| crystal | space group | case | experiment | theory | remark | result |
|---|---|---|---|---|---|---|
| tetragonal La2Zn5Ga3 | P-4m2 | - | - | DFT (LDA) | doubtful | average DOS within approximately ±0.2 eV of the Fermi level 0.366 states/eV per atom |
| TaNi4 | I4/m | - | - | RPA@r2SCAN | - | formation enthalpy -0.21 eV/atom |
| TiNiGe half-Heusler | - | - | - | HLE16 | - | Δn (n_e − n_o) 0.000 |
| trigonal NbV2Se4Te2 | P3m1 | ferromagnetic | - | rev-vdW-DF2 | - | theoretical E_gap 0.00 eV |
| monoclinic Pb3SnTi2O9 | Pm | - | - | revTPSS | doubtful: it includes the strain energy of another functional's geometry | formation enthalpy -2.03 eV/atom |
| monoclinic MgCd2Te3 | Cm | Imm2 ordering | - | hybrid DFT (HSE06) | - | volumetric mass density 5.032 g cm⁻³; mean nearest-neighbour distance 2.810 Å |
| orthorhombic Sr2CaMgCl8 | Cmmm | under biaxial strain of -1% in the (100) plane | - | hybrid DFT (HSE06) | - | a-axis length 9.189 Å; b-axis length 9.085 Å; c 8.317 Å; volumetric mass density 2.503 g cm⁻³; mean nearest-neighbour distance 2.636 Å; distance from chlorine to the closest atom in its first coordination shell 2.537 Å |
| triclinic Pt7Co4 | P-1 | - | - | EAM (force field) | without LO-TO splitting | maximum zone-center phonon frequency (no LO-TO splitting) 220 1/cm |
| rhombohedral ordered Mg0.5Zn0.5La2Ag | R-3m | - | - | DFT-PBEsol | - | average DOS within approximately ±0.2 eV of the Fermi level 1.135 states/eV per atom; G_Hill 10.53 GPa; E_Hill 29.52 GPa; C11 73.76 GPa; C12 48.25 GPa; C13 30.00 GPa |
| Sc9Al3N2 | P-3m1 | -1.5% biaxial strain in the (0001) plane | - | DFT (r2SCAN) | - | average DOS within approximately ±0.4 eV of the Fermi level 0.747 states/eV per atom; total energy per atom referenced to zero strain 6.128 meV per atom; direction-averaged in-plane stress σ_ip (positive for tension) -3.534 GPa |
| tetragonal Cr2Mn3Al | P4/mmm | under 2.5 GPa pressure | - | DFT (r2SCAN) | - | a-axis length 2.798 Å; c 8.494 Å; volumetric mass density 7.386 g cm⁻³; mean nearest-neighbour distance 2.388 Å; distance from chromium to the closest atom in its first coordination shell 2.341 Å; first-shell Cr bond distance (max.) 2.443 Å |
| trigonal Fe2Ga3 | P-3m1 | - | - | hybrid DFT (HSE06) | - | magnetic moment per atom 0.95 μ_B/atom |
| monoclinic FeCoPd4 | P21/m | - | - | PET-OMat-S (machine-learned potential) | - | formation enthalpy -0.03 eV/atom |
| tetragonal ScRuIn5 | P4/mmm | - | - | DFT-PBEsol | - | theoretical E_gap 0.00 eV |
| hexagonal TiFeAs | P-62m | - | - | PET-OMat-S (machine-learned potential) | - | G_Hill 59.04 GPa; E_Hill 153.8 GPa; C11 186.8 GPa; C12 55.42 GPa; C13 137.2 GPa; C33 238.5 GPa |
| Sc4PtAg2Ga | R-3m | - | - | DFT-PBEsol | - | average DOS within approximately ±0.2 eV of the Fermi level 0.797 states/eV per atom; G_Hill 37.90 GPa; E_Hill 101.4 GPa; C11 163.1 GPa; C12 81.88 GPa; C13 64.84 GPa |
| cubic perovskite LaNiO3 | - | - | - | DFT (LDA) | - | average DOS within approximately ±0.2 eV of the Fermi level 0.307 states/eV per atom |
| cubic TiP | Fm-3m | - | TiP (phase not stated): density 4.08 g/cm³ (hexagonal) | DFT (r2SCAN) | - | volumetric mass density 4.231 g cm⁻³; mean nearest-neighbour distance 2.492 Å; a-axis length 4.983 Å; avg. NN distance at the Ti site (6 neighbors) 2.492 Å |
| trigonal TaNb2CN2 | P3m1 | in the unit cell of TaW2CN2 | - | DFT-PBEsol | - | average DOS within approximately ±0.2 eV of the Fermi level 0.376 states/eV per atom |
| C14H18Ag2Cl4P2 | C2/m | - | - | HISS | - | theoretical E_g (direct) 1.073 eV |
| monoclinic Ir3Ni3Ge2Si2 | Cm | - | - | HSEsol | - | theoretical E_gap 0.00 eV |
| rhombohedral CsBrF2 | R-3m | - | - | WC | - | effective mass of electrons 1.27 mₑ |
| Pb2ScBiO6 | R-3 | - | - | DFT (LDA) | - | theoretical E_g (direct) 1.624 eV |
| CeV2 | P6/mmm | - | - | hybrid DFT (HSE06) | - | formation enthalpy 0.58 eV/atom |
| rhombohedral CuSiPS | R3m | - | - | DFT-PBEsol | - | lowest ω_opt(Γ) (< 0 if imaginary) 86.62 1/cm; strong optical absorption onset E_onset at 10 μm⁻¹ 1.919 eV; reflectivity at 589 nm 35.15 %; real part of the complex refractive index at 589 nm 3.795; extinction coefficient at 589 nm 0.643; real part of the complex refractive index at 193 nm 1.778 |
| scheelite-type SrMoO4 | I41/a | - | - | DFT (LDA) | - | effective mass of electrons 2.19 mₑ |
| orthorhombic DyRuNi | Imma | under biaxial strain of -1.2% in the (100) plane | - | DFT-PBEsol | doubtful: the cells may be in different spin or electronic states, so their differences needn't come from the stated change | average DOS within approximately ±0.2 eV of the Fermi level 2.795 states/eV per atom; spin polarization around the Fermi energy -71.83 %; maximum spin magnetic moment on a single atom 4.711 Bohr magnetons; total energy per atom referenced to zero strain 9.268 meV per atom |
| tetragonal Ti5MoCu2 | I4/mmm | - | - | EAM (force field) | - | volume 16.1 Å^3/atom |
| tetragonal Sc2Cu | I4/mmm | - | - | PET-OMat-S (machine-learned potential) | without LO-TO splitting | maximum zone-center phonon frequency (no LO-TO splitting) 191 1/cm |
| tetragonal Hf2ZrGeO8 | I-42m | - | - | hybrid DFT (HSE06) | - | theoretical E_gap 6.06 eV |
| Ni2BrCl3 | P-1 | P-1 order with 50% unlike pairs | - | DFT (r2SCAN) | doubtful: it includes the strain energy of another functional's geometry | formation enthalpy -0.65 eV/atom |
| monoclinic TaWCr2C4 | C2/m | - | - | hybrid DFT (HSE06) | - | average DOS within approximately ±0.2 eV of the Fermi level 0.186 states/eV per atom; spin polarization around the Fermi energy -40.80 %; maximum spin magnetic moment on a single atom 2.510 Bohr magnetons |